pristine Cu(111), surface Cu atom (bonded to 9 Cu, and to Al of the adsorbate; level with the adsorbate-free surface's top heavy atom; one of 3 alike) beside intact adsorbed Al2Cl6, at a coverage of 1.14/nm²
functional: r²SCAN+rVV10
remark: partly dissociated, with a bond stretched by over 18%; at best metastable, as a reacted form is lower
Cu-Cu bond length (min): 2.44 Å
maximum Cu–Cu bond length: 2.53 Å
interatomic distance of the Cu-Al bond (substrate to adsorbate): 2.62 Å